DFT results

Q: What does LDA give for wurtzite GaN with Zn on 12.5% of the cation sites and Sn on 12.5% of the cation sites (stress-free, one quasi-random Ga36Zn6Sn6N48 cell, uniform polarization reversal through the layered hexagonal structure) (remark: the same calculation in r2SCAN+rVV10 missed its lab check; real films switch at far lower fields)?
A: The intrinsic coercive field from the path's steepest slope (forward) is 32.8 MV/cm and the intrinsic coercive field from the path's steepest slope (backward) is 32.6 MV/cm.

Task: estimate the LDA result for wurtzite AlN with 8.33% Y on the cation sublattice ((0001) film with εxx = εyy = -1% in the film plane, one Al44Y4N48 SQS supercell, all dipoles reversed together via the layered hexagonal structure) (remark: the same calculation in r2SCAN+rVV10 missed its lab check; real films switch at far lower fields).
Answer: intrinsic coercive field from the path's steepest slope (forward) 37.8 MV/cm and intrinsic coercive field from the path's steepest slope (backward) 37.8 MV/cm

Q: What does LDA give for Sr-doped polar orthorhombic (Pca2_1) HfO2 with Sr on 3.12% of cation sites, compensating vacancies on 1.56% and uncompensated vacancies on 1.56% of the O sites (no applied stress, one quasirandom Hf31SrO62 supercell, single-domain homogeneous reversal by way of the T phase (P4_2/nmc)) (remark: the same calculation in r2SCAN+rVV10 missed its lab check; the tetragonal structure is distorted; real films switch at far lower fields)?
A: The intrinsic coercive field from the path's steepest slope (forward) is 18.1 MV/cm and the intrinsic coercive field from the path's steepest slope (backward) is 14.7 MV/cm.

Q: What does r2SCAN give for (Li, Ti)-codoped w-AlN with Li on 2.08% and Ti on 4.17% of cation sites (zero stress, one Al45Ti2LiN48 SQS supercell, coherent switching path through the planar layered-hexagonal structure) (remark: the same calculation in r2SCAN+rVV10 missed its lab check; real films switch at far lower fields)?
A: The intrinsic coercive field from the path's steepest slope (forward) is 26.5 MV/cm and the intrinsic coercive field from the path's steepest slope (backward) is 26.8 MV/cm.

Q: What does r2SCAN+rVV10 give for wurtzite GaN with Zn on 25% of the cation sites and Sn on 25% of the cation sites (stress-free, one quasi-random Ga24Zn12Sn12N48 cell, uniform polarization reversal through the layered hexagonal structure) (remark: this method missed its lab check; real films switch at far lower fields)?
A: The intrinsic coercive field from the path's steepest slope (forward) is 29.4 MV/cm and the intrinsic coercive field from the path's steepest slope (backward) is 29.1 MV/cm.

Task: estimate the r2SCAN result for polar orthorhombic ZrO2 (space group Pca2_1) with 3.12% of the cations replaced by Ba and 3.12% by Mo (zero pressure, single Zr30BaMoO64 SQS realization, uniform (no nucleation or domain walls) switching via Pbcm with through-plane O displacement past the cations) (remark: the same calculation in r2SCAN+rVV10 missed its lab check; real films switch at far lower fields).
Answer: intrinsic coercive field from the path's steepest slope (forward) 13.7 MV/cm and intrinsic coercive field from the path's steepest slope (backward) 13.7 MV/cm

Q: What does r2SCAN give for polar orthorhombic HfO2 (space group Pca2_1) with 9.38% of the cations replaced by Y and 9.38% by V (zero pressure, single Hf26Y3V3O64 SQS realization, uniform (no nucleation or domain walls) switching via Pbcm with through-plane O displacement past the cations) (remark: the same calculation in r2SCAN+rVV10 missed its lab check; real films switch at far lower fields)?
A: The intrinsic coercive field from the path's steepest slope (forward) is 16.2 MV/cm and the intrinsic coercive field from the path's steepest slope (backward) is 15.7 MV/cm.

Q: What does PBEsol give for polar orthorhombic HfO2 (space group Pca2_1) with 6.25% of the cations replaced by Si and 6.25% by Ti (zero pressure, single Hf28Si2Ti2O64 SQS realization, uniform (no nucleation or domain walls) switching via Pbcm with through-plane O displacement past the cations) (remark: the same calculation in r2SCAN+rVV10 missed its lab check; the polar phase is strongly distorted; real films switch at far lower fields)?
A: The intrinsic coercive field from the path's steepest slope (forward) is 24.1 MV/cm and the intrinsic coercive field from the path's steepest slope (backward) is 22.3 MV/cm.